DFT results

C impurity on an interstitial site at the 35.4° Σ27 (1 -4 1)/(-11 -4 5) asymmetric boundary in bcc Mo, site ranked 50 of 67 by stability with a machine-learned interatomic potential (1 = most stable), 0.79 solute atoms/nm² / DFT (PBEsol) (remark: not checked against measurements) / E_seg relative to the most stable site in bulk Mo (negative if bound) -0.35 eV